Calculated properties

Task: estimate the r2SCAN on r2SCAN+rVV10 geometries result for HfS2:Nb (space group P-3m1) with Nb substituting 11.1% of Hf, [Nb_Hf] = 1.7×10²¹ cm⁻³ (bulk layered structure, periodically repeated neutral impurities, r2SCAN+rVV10 lattice of the pure host, spin-orbit coupling not included) (remark: not checked against measurements; its carriers are neither clearly free nor bound).
Answer: calculated mean E − E_VBM of the second-lowest majority-spin Nb d level in the gap 1.29 eV, calculated bottom of the second-lowest majority-spin Nb d level in the gap (above the valence band edge) 1.03 eV, calculated top of the second-lowest majority-spin Nb d level in the gap (above the valence band edge) 1.37 eV, occupancy of the second-lowest-lying majority-spin Nb d gap state 0.0 % and share on Nb of the second-lowest majority-spin Nb d level in the gap 59 %